First-principles data

At the HSE06 hybrid DFT level, Se₄VW (P2₁/c) (ferromagnetic order) shows a maximum local spin moment of 1.884 Bohr magnetons.